GGA-PBEsol predicts that Ni6In5Sn (space group R32) (+0.75% shear strain between [0001] and [1-100]) (remark: without LO-TO splitting) has a maximum zone-center phonon frequency (no LO-TO splitting) of 234 cm^-1. PET-OMat-S (machine-learned potential) gives Cu2GeS3 (space group Imm2) (remark: without LO-TO splitting) a maximum zone-center phonon frequency (no LO-TO splitting) of 372 cm^-1. HSE06 predicts that AgSiP (space group R3m) (remark: without LO-TO splitting) has a maximum zone-center phonon frequency (no LO-TO splitting) of 529 cm^-1. EAM (force field) gives Ta4W (space group R-3m) (-1.5% [11-20] uniaxial strain) (remark: without LO-TO splitting) a maximum zone-center phonon frequency (no LO-TO splitting) of 164 cm^-1.